Calculated properties

1. freestanding (010)-oriented nonpolar Pbcn HfO₂ thin film with a thickness of 6 cation layers, Miller indices referred to a 4.9 × 5.7 × 5.2 Å cell, 1 H₂O adsorbed per 25 Å² surface cell on each side: HSE06 on r2SCAN+rVV10 geometries (remark: not checked against measurements; it may have no barrier to the lower form; sensitive to the arrangement of H; only metastable; the k-mesh can miss a band edge) electron affinity (from the bulk band edge, mean of both faces) 1.50 eV
2. substrate-free film with 6 layers of cations cut parallel to (2̄01) from a theta-phase Al₂O₃ crystal (C2/m), Miller indices referred to a 11.8 × 2.9 × 5.6 Å cell, 2×1 surface cell, 2 HF adsorbed per 41 Å² cell on each surface: one-shot HSE06 on r2SCAN+rVV10 orbitals and geometries (remark: not checked against measurements; sensitive to the arrangement of H; the k-mesh can miss a band edge) electron affinity (from the bulk band edge, mean of both faces) 0.78 eV
3. a free-standing (001) film of 6 cation layers cut from monoclinic (P21/c) Hf0.5Zr0.5O2, Hf and Zr in alternate planes, with 2 HF taken up on each face per 27 Å² cell: r2SCAN+rVV10 (remark: not checked against measurements; sensitive to the arrangement of H; the k-mesh can miss a band edge) electron affinity (from the bulk band edge, face with the lower vacuum level) 3.12 eV
4. a free-standing (010) film of 7 cation layers cut from β (C2/m) Ga2O3, indexed on a 12.2 × 3.0 × 5.8 Å cell, bare: one-shot HSE06 on r2SCAN+rVV10 orbitals and geometries (remark: not checked against measurements; the k-mesh can miss a band edge) electron affinity (from the bulk band edge, mean of both faces) 5.20 eV